At the DFT (r2SCAN) level, SrPt₃Au₉ (C2/m, #12) shows an average volume per atom of 19 Å³/atom.
According to hybrid DFT (HSE06), Rb₂LiAmCl₆ (Fm3̄m, #225) has a calculated bandgap energy of 3.0 eV.